First-principles data

- Tl-doped ZnO (P63mc, 1.39% of Zn sites substituted, 5.9×10²⁰ cm⁻³), non-SOC calculation, ordered array of neutral impurities, host at its undoped r2SCAN lattice constants: r2SCAN meta-GGA (remark: not checked against measurements; its carriers are neither clearly free nor bound) mean energy of the majority-spin Tl s level in the conduction band (above the valence band edge) 1.37 eV, bottom of the majority-spin Tl s level in the conduction band (above the valence band edge) 1.31 eV, top of the majority-spin Tl s level in the conduction band (above the valence band edge) 1.45 eV, filling of the majority-spin Tl s level in the conduction band 86 %, share on Tl of the majority-spin Tl s level in the conduction band 29 %